DFT results

Sn₂GeSe₆ (space group P-31m), neutral point defect V_{Se}, 27-atom supercell, referenced to the pure elements; r2SCAN+D3(BJ) (remark: doubtful); energy of formation: 1.31 eV
Hf₂ZrS₆ (space group C2/m); PBE+D3(BJ) (remark: without LO-TO splitting); highest phonon wavenumber at q = 0 (without LO–TO splitting): 329 1/cm
TeSe (space group P2); LDA; highest Gamma-point phonon wavenumber of the calculated cell: 178.2 1/cm
ZnSiN2 (space group P3m1); MACE-MPA-0 (machine-learned potential); polycrystalline shear modulus in the Voigt-Reuss-Hill approximation: 87.13 GPa; VRH Young's modulus: 222.3 GPa; elastic stiffness constant C11: 289.1 GPa; elastic stiffness constant C12: 105.1 GPa; elastic stiffness constant C13: 76.16 GPa; elastic stiffness constant C33: 401.6 GPa
alpha-molybdenum(VI) oxide, 2D slab, 1 layer thick; vdW-DF-cx; electron affinity χ: 6.74 eV [observed: MoO3 (Pnma): electron affinity 6.4 eV]
WGeSi (space group I4mm), (100) facet, d_slab = 4.9 Å; MACE-MPA-0 (machine-learned potential); specific surface energy: 2.00 J/m²
antimony triselenide (space group Pnma), 2D slab, 1 layer thick; PET-OMAD-S+D3(BJ) (machine-learned potential); cleavage energy Ecl: 0.90 J/m²
InAlPAs (space group Pm), neutral point defect Alᵢ, 24-atom supercell, referenced to the pure elements; MACE-MPA-0 (machine-learned potential); energy of formation: 2.13 eV
CuPt-type InGaAs₂, (11-20) facet, d_slab = 8.3 Å; HSEsol; calculated band gap Eg: 1.66 eV [observed: Ga0.5In0.5As (alloy): band gap 0.8 eV (polycrystal, 100 K, direct, n = 5e16 to 2.5e18 cm-3, photoconductivity)]
MgCdS₂, (11-20) slab, ~8 Å thick ({110} of the parent cubic lattice), outermost S replaced by Te; HSE06@PBE; calculated Eg^dir: 2.095 eV
WMoSi4 (space group C2/m); AM05 (remark: doubtful: it includes the strain energy of another functional's geometry); formation energy from the elements: -0.58 eV atom⁻¹
HfSnO₄ (space group P2/c); MACE-MPA-0 (machine-learned potential); volume: 14.1 Å3/atom